| Formula | Space group | Functional | Energy of formation [eV/atom] | experiment |
|---|---|---|---|---|
| calcium nickel nitride (CaNiN) | P42/mmc | DFT-HSE06 | -0.6 | - |
| Ta2Nb2W4BC3 | Cm | DFT-r2SCAN | -0.4 | - |
| Li2Ca2BrCl5 | P1 | SevenNet-0 (machine-learned potential) | -2.2 | - |
| strontium molybdate (SrMoO4) | Cmcm | DFT (LDA) | -2.8 | SrMoO4 (I41/a): formation enthalpy = -1544 kJ/mol |
| ZrNi2Cu | I-4m2 | SevenNet-l3i5 (machine-learned potential) | -0.3 | - |
| K3NaN4I2 | Cm | DFT-HSE06 | -0.6 | - |
| PtPd2In | P4/mmm | DFT-HSE06 | -0.6 | - |
| NaAgF6 | R-3 | DFT-PBEsol | -1.3 | - |